Formula & System & Functional & Remark & Energy of adsorption before reaction, with negative values for bound states [eV] & Reaction energy from separated reactants to separated products [eV] & Reaction energy excluding product desorption (separated reactants to adsorbed products) [eV] & Desorption energy of the gas-phase product [eV] \\
\hline
Cl-covered Si(110) & reaction SiH4(g) + Cl* → SiH3* + HCl(g) (exchange with a surface group; the two bonds swap partners) at a surface Si atom, 1.25 nm² cell & ωB97M-V//r²SCAN+rVV10 & not checked against measurements; includes the strain of a crowded layer & -0.19 & 0.61 & 0.42 & 0.19 \\